Simulation summary

reaction of Ti(NH2)3F with NH3 to form Ti(NH2)4 and HF in the gas phase by ωB97X-D3(BJ) => Ti–F bond distance (reacting bond, first reactant) 1.79 Å, Mayer bond order of the reacting Ti-F bond in the first reactant 0.89, Hirshfeld partial charge on the Ti atom of the first reactant 0.63 e, r(H-N) for the reacting bond of reactant 2 1.01 Å, MBO of the reacting H–N bond in reactant 2 1.00